Simulation summary

alpha-Al2O3 in R-3c, F on O's site next to Ge on Al's site, charge +1, spin 1/2, about C1 symmetry, nucleus: F with 3 Al at 1.82 to 2.12 Å, part of the defect, 2.3 Å from the atom with the most spin; r2SCAN on HSE06 geometries (remark: this charge is never the stable one; in a test radical the isotropic part was over 25% off the all-electron value); isotropic part of the fluorine-19 hyperfine coupling: 894 MHz; anisotropic ¹⁹F hyperfine constant b (A∥ = a + 2b): 111 MHz